{"compound": "clean W(110)", "system": "reaction MoCl5 → MoCl4* + Cl* at a full inhibitor layer of butanethiol (bound by BuSH → C4H9S* + ½ H2; 6.1 per nm²), simulation cell cross-section 1.48 nm²", "method": "optB88-vdW//r2SCAN+rVV10", "remark": "not checked against measurements; the inhibitors move aside, over an unknown barrier; the top may be a constrained point on the way into the layer", "transition-state energy relative to the separated reactants [eV]": 2.25, "transition-state energy difference between the inhibited and uninhibited surfaces (inhibited − uninhibited, each at its best site) [eV]": 8.24}
{"compound": "amorphous HfO2 with 6.7×10¹⁴ OH/cm²", "system": "reaction O-H* + LaCp3 → O-La(C5H5)2* + CpH (LaCp3 = tris(cyclopentadienyl)lanthanum) at a full inhibitor layer of (dimethylamino)trimethylsilane (bound by SiMe3(NMe2) + H* → SiC3H9* + C2H7N; 2.5 per nm²), less one molecule per cell,, simulation cell cross-section 1.19 nm²", "method": "rev-vdW-DF2//r2SCAN+rVV10", "remark": "not checked against measurements; one patch of a glass that a learned potential made", "transition-state energy relative to the separated reactants [eV]": 0.01, "surface reaction barrier starting from the adsorbed state [eV]": 1.10, "transition-state energy difference between the inhibited and uninhibited surfaces (inhibited − uninhibited, each at its best site) [eV]": 0.89, "reaction energy from the separated reactants to the adsorbed products [eV]": -0.40, "reaction energy from the separated reactants to the separated products [eV]": -1.15}
{"compound": "clean (100) surface of TiN", "system": "reaction Mo(CO)6 → Mo(CO)5* + CO* at a full inhibitor layer of trimethoxy(phenyl)silane (bound by SiPh(OMe)3 → SiC8H11O2* + CH3O*; 1.1 per nm²), simulation cell cross-section 1.78 nm²", "method": "r2SCAN+rVV10", "remark": "not checked against measurements; from a constrained structure, not a true saddle", "transition-state energy relative to the separated reactants [eV]": -1.38, "transition-state energy difference between the inhibited and uninhibited surfaces (inhibited − uninhibited, each at its best site) [eV]": -0.29}
{"compound": "0.50 ML O/Mo(110) in the (2×1) phase (3-fold hollow sites)", "system": "reaction Ru(EtCp)2 → C14H17Ru* + H* (by C-H scission, on the surface's metal atoms; Ru(EtCp)2 = bis(ethylcyclopentadienyl)ruthenium) at a full inhibitor layer of aniline (bound by aniline → C6H6N* + ½ H2; 3.9 per nm²), less one molecule per cell,, simulation cell cross-section 1.82 nm²", "method": "r2SCAN+rVV10", "remark": "not checked against measurements", "transition-state energy relative to the separated reactants [eV]": 0.72, "surface reaction barrier starting from the adsorbed state [eV]": 1.53, "transition-state energy difference between the inhibited and uninhibited surfaces (inhibited − uninhibited, each at its best site) [eV]": 1.15, "reaction energy from the separated reactants to the adsorbed products [eV]": -0.10}
{"compound": "amorphous Al2O3 with 7.2×10¹⁴ OH/cm²", "system": "reaction O-[C4H12NSi]* + MoO2(acac)2 → O-MoO(acac)2(O[C4H12NSi])* (MoO2(acac)2 = bis(acetylacetonato)dioxomolybdenum) at a full inhibitor layer of bis(dimethylamino)dimethylsilane (bound by SiMe2(NMe2)2 + H* → SiC4H12N* + C2H7N; 1.8 per nm²), simulation cell cross-section 1.11 nm²", "method": "r2SCAN+rVV10", "remark": "not checked against measurements; one patch of a glass that a learned potential made; the slab has a lower form", "transition-state energy relative to the separated reactants [eV]": 1.71, "reaction energy from the separated reactants to the adsorbed products [eV]": -0.55}
{"compound": "bare Ru(0001)", "system": "reaction Ru(tmm)(CO)3 → Ru(tmm)(CO)2* + CO* (Ru(tmm)(CO)3 = tricarbonyl(trimethylenemethane)ruthenium) at a full inhibitor layer of benzoic acid (bound by PhCOOH → C7H5O2* + ½ H2; 1.9 per nm²), less one molecule per cell,, 1.57 nm² cell", "method": "rev-vdW-DF2//r2SCAN+rVV10", "remark": "not checked against measurements; from a constrained structure, not a true saddle", "transition-state energy relative to the separated reactants [eV]": -3.24, "surface reaction barrier starting from the adsorbed state [eV]": 0.12, "transition-state energy difference between the inhibited and uninhibited surfaces (inhibited − uninhibited, each at its best site) [eV]": 0.10}
{"compound": "bare Cu(111)", "system": "reaction Ru(acac)2(CO)2 → Ru(acac)(CO)2* + acac* (Ru(acac)2(CO)2 = bis(acetylacetonato)dicarbonylruthenium) at a full inhibitor layer of aniline (bound by aniline → C6H6N* + ½ H2; 5.4 per nm²), less one molecule per cell,, 1.48 nm² cell", "method": "rev-vdW-DF2//r2SCAN+rVV10", "remark": "not checked against measurements; a higher saddle may lie on the way; a surface atom is drawn up, over an unknown barrier; an unconfirmed saddle; the inhibitors move aside, over an unknown barrier", "transition-state energy relative to the separated reactants [eV]": 2.05, "surface reaction barrier starting from the adsorbed state [eV]": 2.55, "transition-state energy difference between the inhibited and uninhibited surfaces (inhibited − uninhibited, each at its best site) [eV]": 2.94}
{"compound": "amorphous SiO2 with 4.1 OH per nm²", "system": "reaction O-[C6H15Si]* + HfCl4 → O-HfCl3* + [C6H15Si]Cl at a full inhibitor layer of (tert-butyl)(dimethylamino)dimethylsilane (bound by SiMe2(tBu)(NMe2) + H* → SiC6H15* + C2H7N; 2.1 per nm²), 1.45 nm² cell", "method": "r2SCAN+rVV10", "remark": "not checked against measurements; one patch of a glass that a learned potential made; the slab has a lower form", "transition-state energy relative to the separated reactants [eV]": 1.62, "surface reaction barrier starting from the adsorbed state [eV]": 2.39, "reaction energy from the separated reactants to the adsorbed products [eV]": -0.21, "reaction energy from the separated reactants to the separated products [eV]": -0.09}
{"compound": "wz-CoO(0001) with 5.7 bridging OH nm⁻², as a model of the native oxide on cobalt", "system": "reaction O-H* + Ru(tmm)(CO)3 → O-Ru(CO)3(tmm·H)* (Ru(tmm)(CO)3 = tricarbonyl(trimethylenemethane)ruthenium) at a full inhibitor layer of (dimethylamino)trimethylsilane (bound by SiMe3(NMe2) + H* → SiC3H9* + C2H7N; 2.8 per nm²), simulation cell cross-section 1.40 nm²", "method": "r2SCAN+rVV10", "remark": "not checked against measurements; from a constrained structure, not a true saddle", "transition-state energy relative to the separated reactants [eV]": 4.22, "surface reaction barrier starting from the adsorbed state [eV]": 4.60, "transition-state energy difference between the inhibited and uninhibited surfaces (inhibited − uninhibited, each at its best site) [eV]": 4.02}
{"compound": "a-Si3N4 surface bearing 4.3 NH2 groups and 4.3 NH groups per nm²", "system": "reaction N-H* + HfCp(NMe2)3 → N-Hf(C5H5)(NMe2)2* + HNMe2 (HfCp(NMe2)3 = (cyclopentadienyl)tris(dimethylamido)hafnium) at a full inhibitor layer of octylphosphonic acid (bound by OctPO3H2 + NH2* → PC8H18O3* + NH3; 4.3 per nm²), simulation cell cross-section 1.16 nm²", "method": "optB88-vdW//r2SCAN+rVV10", "remark": "not checked against measurements; from a constrained structure, not a true saddle; its edge-sharing tetrahedra may be unusually reactive; one patch of a glass that a learned potential made; other bonds change too; the slab has a lower form", "transition-state energy relative to the separated reactants [eV]": 14.00, "surface reaction barrier starting from the adsorbed state [eV]": 14.89, "transition-state energy difference between the inhibited and uninhibited surfaces (inhibited − uninhibited, each at its best site) [eV]": 14.61}
{"compound": "disordered RuO2/Ru(0001) with 3.8 OH nm⁻², a stand-in for ruthenium's native oxide", "system": "reaction O-H* + Ru(tmm)(CO)3 → O-Ru(CO)3(tmm·H)* (Ru(tmm)(CO)3 = tricarbonyl(trimethylenemethane)ruthenium) at a full inhibitor layer of butylphosphonic acid (bound by BuPO3H2 + OH* → PC4H10O3* + H2O; 3.8 per nm²), less one molecule per cell,, simulation cell cross-section 1.57 nm²", "method": "r2SCAN+rVV10", "remark": "not checked against measurements; a surface atom is drawn up, over an unknown barrier; from a constrained structure, not a true saddle; its electronic state is in doubt; one patch of a glass that a learned potential made; the reference layer relaxed to a lower form", "transition-state energy relative to the separated reactants [eV]": 3.07, "transition-state energy difference between the inhibited and uninhibited surfaces (inhibited − uninhibited, each at its best site) [eV]": 3.15}